DFT results

Formula & System & Functional & Remark & Result \\
\hline
amorphous SiO2 with 4.1 OH/nm² & band of the O-H stretch of weakly hydrogen-bonded OH bonded to Si (one mode per cell) at the reacting site after the step O-H* + SiCl4 → O-SiCl3* + HCl, supercell cross-section 1.5 nm² & rev-vdW-DF2 & not checked against measurements; one small patch, and a learned potential made the glass; the product may have lower forms & infrared intensity (per cell, field normal to the surface) 12 km/mol \\
clean Si(111)-2×2 with adatoms & band of the symmetric Si-H stretch of SiH3 bonded to Si (2 modes per cell) at the reacting site after the step Si2H6(g) → SiH3* + SiH3* (at an adatom and the nearest rest atom (bare Si and bare Si)), 1.5 nm² cell & r2SCAN+rVV10 & not checked against measurements; this method's intensities are noisy on Si and Ge, and weak ones by twofold or more; the product may have lower forms & infrared intensity (per cell, field normal to the surface) 52 km/mol \\
β-Si3N4(0001) surface terminated with 6.0 NH2 and 6.0 NH per nm² & band of the N-H stretch of weakly hydrogen-bonded NH bonded to two Si (one mode per cell) at the reacting site after the step N-MoF5* + N2H4 → N-MoF4(NHNH2)* + HF (earlier: MoF6 binds at N-H and loses F as HF; one surface proton had also moved), supercell cross-section 1.5 nm² & PBEsol & not checked against measurements; the product may have lower forms; rough, from few k-points & infrared intensity (per cell, summed over both in-plane directions) 100 km/mol \\
hydroxylated m-HfO2(-111) (2.3 terminal OH and 2.3 μ-OH per nm²) & band of the O-H stretch of hydrogen-bonded OH bonded to two Hf (the 3rd highest in wavenumber of 3 such; one mode per cell) at the reacting site after the step (O)2HfCl2* + H2O → (O)2HfCl(OH)* + HCl (earlier: HfCl4 binds at O-H and loses Cl as HCl, then the grafted group loses Cl as HCl to another O-H), supercell cross-section 1.3 nm² & PBEsol & not checked against measurements; the product may have lower forms; rough, from few k-points & infrared intensity (per cell, summed over both in-plane directions) 3100 km/mol \\
hydroxyl-covered (0001) face of alpha-Al2O3 with 15.3 bridged OH groups/nm² & band of the bend of OH bonded to two Al (the 2nd highest in wavenumber of 3 such; one mode per cell) at the reacting site before the step O-H* + MoF6 → O-MoF5* + HF, supercell cross-section 1.4 nm² & rev-vdW-DF2 & not checked against measurements; less sure, as it couples to atoms that were held & infrared intensity (per cell, field normal to the surface) 0.0 km/mol \\
Ge(100)-(2×1), with one OH and one H on each dimer, and every OH on the same side of the row & band of the bend of GeH bonded to three Ge (2 modes per cell) at the reacting site before the step O-H* + Hf(NMe2)4 → O-Hf(NMe2)3* + HNMe2, 1.3 nm² cell & PBEsol & not checked against measurements & infrared intensity (per cell, field normal to the surface) 0.4 km/mol \\
H-covered 3C-SiC(001)-2×1 & band of the bend of SiH bonded to two C and Si (the higher in wavenumber of 2 such; 3 modes per cell) at the reacting site before the step CH3(g) + H* → CH4(g) (at a surface Si atom), supercell cross-section 1.5 nm² & rev-vdW-DF2 & not checked against measurements; less sure, as it couples to atoms that were held & infrared intensity (per cell, field normal to the surface) 0.5 km/mol \\
hydroxylated MgO(111), with 13.1 bridging OH per nm² & band of the O-H stretch of OH bonded to three Mg (12 modes per cell), 0.9 nm² cell & PBEsol & not checked against measurements; rough, from few k-points & infrared intensity (per cell, summed over both in-plane directions) 0.0 km/mol \\
Si0.5Ge0.5(100), with OH on each dimer's Si and H on its Ge, on alternate sides of the row & band of the Si-O stretch of OH bonded to Si (mixed with the motion of the slab's own bonds; bend of OH bonded to Si; the higher in wavenumber of 2 such; one mode per cell), 1.2 nm² cell & PBEsol & not checked against measurements; one random arrangement of the alloy & infrared intensity (per cell, field normal to the surface) 0.2 km/mol \\